DFT results

formula & symmetry & case & theory & result \\
\hline
copper metagermanate & R$\bar{3}$ & (10$\bar{1}$1) surface, Cu-terminated, with 2 O beneath & DFT-r2SCAN & outer atoms move out from slab middle (Cu) -0.69 Å \\
K$_{2}$AuSb & Cmcm & K vacancy migration, ion charge: 1, path: the easiest that leads in all three directions & r2SCAN+rVV10 on a learned potential's paths & migration barrier in all three directions 0.24 eV \\
La$_{5}$Ag$_{4}$Zn & P4/mmm & (001) surface, Ag-terminated, with La, Ag, La, Ag, La and Ag beneath & DFT-r2SCAN & work function 3.98 eV \\
RbBS3 & P21/c & P on S's site, site 4e at 0.43 0.68 0.67 & r2SCAN with HSE06 band edges & zero phonon line (electron capture at charge 0) 2.17 eV; relaxation energy (electron capture at charge 0) 1.25 eV; mean phonon energy (electron capture at charge 0) 26 meV; lower bound on the Huang Rhys factor (electron capture at charge 0) 49.0; classical barrier to nonradiative capture (electron capture at charge 0) 0.17 eV; emission peak if radiative (electron capture at charge 0) 0.92 eV \\